DFT results

When Ga5AlSb6 (Cm, monoclinic) is calculated with PBE, the volume is 30.5 Å³/atom.